First-principles data

r2SCAN+U+rVV10 predicts that RbCoRhCl6 [C2] has a magnitude of the Co quadrupole coupling constant of 85.8 MHz, a highest pure quadrupole resonance frequency of cobalt of 18.4 MHz, a Vzz at the Rh nucleus of 1.04 ×10²¹ V/m² and an asymmetry parameter of the electric field gradient at Rh of 0.16.
r2SCAN meta-GGA gives tetragonal Mn2ErGe2 [I4/mmm, tetragonal] a magnitude of the Ge quadrupole coupling constant of 41.0 MHz and a highest pure quadrupole resonance frequency of germanium of 6.83 MHz.
r2SCAN+U predicts that monoclinic MoTiSr2O6 [C2/m, monoclinic] has a magnitude of the Ti quadrupole coupling constant of 12.3 MHz, a highest pure quadrupole resonance frequency of titanium of 2.62 MHz, a Vzz at the Mo nucleus of -10.8 ×10²¹ V/m², an asymmetry parameter of the electric field gradient at Mo of 0.10, a magnitude of the Mo quadrupole coupling constant of 5.74 MHz and a highest pure quadrupole resonance frequency of molybdenum of 1.72 MHz.
r2SCAN+U predicts that MnCr2SbO8 [Cmmm] has a magnitude of the Cr quadrupole coupling constant of 13.4 MHz, a highest pure quadrupole resonance frequency of chromium of 7.26 MHz, a Vzz at the Sb nucleus of 8.75 ×10²¹ V/m², an asymmetry parameter of the electric field gradient at Sb of 0.48, a magnitude of the Sb quadrupole coupling constant of 115 MHz and a highest pure quadrupole resonance frequency of antimony of 33.1 MHz.
r2SCAN meta-GGA predicts that monoclinic AlLa2Ge2 [C2/c, monoclinic] has a magnitude of the Al quadrupole coupling constant of 3.98 MHz, a highest pure quadrupole resonance frequency of aluminum of 1.06 MHz, a Vzz at the Ge nucleus of 13.9 ×10²¹ V/m², an asymmetry parameter of the electric field gradient at Ge of 0.82, a magnitude of the Ge quadrupole coupling constant of 65.8 MHz and a highest pure quadrupole resonance frequency of germanium of 10.3 MHz.
r2SCAN meta-GGA gives rhombohedral ZrVP3O12 [R3c, rhombohedral] a magnitude of the V quadrupole coupling constant of 0.191 MHz, a highest pure quadrupole resonance frequency of vanadium of 0.041 MHz, a Vzz at the P nucleus of 2.41 ×10²¹ V/m² and an asymmetry parameter of the electric field gradient at P of 0.81.
r2SCAN meta-GGA predicts that orthorhombic ZnIrGe2 [Cmcm, orthorhombic] has a magnitude of the Ge quadrupole coupling constant of 25.8 MHz and a highest pure quadrupole resonance frequency of germanium of 4.21 MHz.
r2SCAN+rVV10 gives hexagonal Bi2ZnY6 [P-62m, hexagonal] a magnitude of the Bi quadrupole coupling constant of 11.6 MHz and a highest pure quadrupole resonance frequency of bismuth of 1.94 MHz.
r2SCAN meta-GGA gives orthorhombic PdRhCoTa [Pmmm, orthorhombic] a magnitude of the Pd quadrupole coupling constant of 52.2 MHz and a highest pure quadrupole resonance frequency of palladium of 15.0 MHz.
r2SCAN meta-GGA predicts that orthorhombic AlZnZr [Imma, orthorhombic] has a magnitude of the Zn quadrupole coupling constant of 7.64 MHz, a highest pure quadrupole resonance frequency of zinc of 2.28 MHz, a Vzz at the Al nucleus of 1.57 ×10²¹ V/m², an asymmetry parameter of the electric field gradient at Al of 0.03, a magnitude of the Al quadrupole coupling constant of 5.58 MHz and a highest pure quadrupole resonance frequency of aluminum of 1.67 MHz.
r2SCAN meta-GGA predicts that monoclinic ZnH2C4O4 [C2/c, monoclinic] has a magnitude of the H quadrupole coupling constant of 0.190 MHz and a highest pure quadrupole resonance frequency of hydrogen of 0.145 MHz.
r2SCAN meta-GGA gives tetragonal RuV2Nb [P4/mmm, tetragonal] a magnitude of the V quadrupole coupling constant of 0.583 MHz, a highest pure quadrupole resonance frequency of vanadium of 0.122 MHz, a Vzz at the Ru nucleus of 7.27 ×10²¹ V/m², an asymmetry parameter of the electric field gradient at Ru of 0.00, a magnitude of the Ru quadrupole coupling constant of 80.9 MHz and a highest pure quadrupole resonance frequency of ruthenium of 24.3 MHz.
r2SCAN meta-GGA gives Ti4TaCo [Cmmm] a magnitude of the Co quadrupole coupling constant of 31.2 MHz and a highest pure quadrupole resonance frequency of cobalt of 6.23 MHz.
r2SCAN meta-GGA predicts that ThNiAl4Si2 [P4/mmm] has a magnitude of the Ni quadrupole coupling constant of 13.4 MHz, a highest pure quadrupole resonance frequency of nickel of 6.69 MHz, a Vzz at the Al nucleus of -2.14 ×10²¹ V/m², an asymmetry parameter of the electric field gradient at Al of 0.86, a magnitude of the Al quadrupole coupling constant of 7.60 MHz and a highest pure quadrupole resonance frequency of aluminum of 2.06 MHz.
r2SCAN meta-GGA gives cubic Mn4NbHf [F-43m, cubic] a magnitude of the Nb quadrupole coupling constant of 35.0 MHz, a highest pure quadrupole resonance frequency of niobium of 5.62 MHz, a Vzz at the Mn nucleus of -1.21 ×10²¹ V/m², an asymmetry parameter of the electric field gradient at Mn of 0.07, a magnitude of the Mn quadrupole coupling constant of 9.63 MHz and a highest pure quadrupole resonance frequency of manganese of 2.89 MHz.
r2SCAN+rVV10 gives monoclinic CaCsPS4 [P21/m, monoclinic] a magnitude of the Ca quadrupole coupling constant of 1.61 MHz, a highest pure quadrupole resonance frequency of calcium of 0.317 MHz, a Vzz at the P nucleus of -0.22 ×10²¹ V/m² and an asymmetry parameter of the electric field gradient at P of 0.82.